Calculated properties

r²SCAN+rVV10 run on NaB3H8 (space group Pmn2_1) finished: zz component of the Na electric-field-gradient tensor in its principal axis system = -0.24 ×10²¹ V/m², EFG asymmetry (Na) = 0.32, unsigned quadrupole coupling constant (QCC) of Na = 0.605 MHz, position of the highest-frequency peak in the sodium NQR spectrum = 0.308 MHz
r2SCAN run on InSnF4 (space group P-1) finished: ⟨q_Bader⟩(In) = 0.91 e, ⟨q_Bader⟩(Sn) = 2.26 e, ⟨q_Bader⟩(F) = -0.79 e